First-principles data

| formula | symmetry | theory | modulus of rigidity [GPa] | E-modulus [GPa] |
|---|---|---|---|---|
| magnesium cadmium selenide MgCd3Se4 | I-42m | r²SCAN+rVV10 | 15 | 41 |